First-principles data

* Rb2Sm2PaTe6 (#12): hybrid DFT (HSE06) (remark: 4f levels left out) theoretical minimum direct energy gap 2.16 eV
* Rb3NpF8 (#139): r2SCAN+U average net Bader charge per Rb atom 0.92 e, average net Bader charge per Np atom 3.08 e, average net Bader charge per F atom -0.73 e
* Zr6FeAl2H10 (#190): DFT (r2SCAN) shear modulus 65.5 GPa, Young's modulus of elasticity 168 GPa, Poisson's ratio (μ) 0.28, volumetric mass density 5.47 g/cm³, bulk modulus B 128 GPa, elastic anisotropy index Aᵁ 0.02
* BaMn(PO4)ClF (#14): hybrid DFT (HSE06) theoretical minimum direct energy gap 2.57 eV
* Sc2MgPt9 (#123): DFT (r2SCAN) single-crystal elastic constant C11 306 GPa, single-crystal elastic constant C12 168 GPa, single-crystal elastic constant C13 168 GPa, single-crystal elastic constant C33 303 GPa, single-crystal elastic constant C44 114 GPa, single-crystal elastic constant C66 114 GPa
* ZrTaAl (#74): DFT (r2SCAN) absorption cross section per unit volume of a small sphere in water from 400 to 700 nm 15 μm²/μm³, absorption cross section per unit volume of a small sphere in water from 700 to 1350 nm 5.1 μm²/μm³
* Zr2TiAuN (#123): DFT (r2SCAN) average net Bader charge per Zr atom 1.61 e, average net Bader charge per Ti atom 1.24 e, average net Bader charge per Au atom -2.39 e, average net Bader charge per N atom -2.06 e
* La2Ir3AuGe4 (#115): DFT (r2SCAN) energy width ΔE of the hyperbolic window 0.00 eV, mean imaginary part of the interband dielectric function from 800 to 2500 nm 41
* CsBaVS4 (P21/m): r2SCAN+rVV10 ΔHf -1.66 eV atom⁻¹
* Ni2PtIn (#139): DFT (r2SCAN) ħω_p 4.45 eV, RMS Fermi velocity 3.90 ×10⁵ m/s, ρ0 × λ 10.9 ×10⁻¹⁶ Ω m², ħω_p,min 3.93 eV, maximum Drude plasma frequency 5.34 eV, ρ0λ along the best axis 7.64 ×10⁻¹⁶ Ω m²
* La3Rh4Sn2 (#12): DFT (r2SCAN) ΔHf -0.81 eV atom⁻¹
* TiCoRuSn (#216): DFT (r2SCAN) closest Co–Sn contact distance 2.68 angstrom, closest Ti–Ru contact distance 2.68 angstrom